DFT results

Calculations on C$_{6}$H$_{12}$Te$_{2}$ in P$\bar{1}$ with rVV10 yield a m$_{e}$* of 1.67 m₀.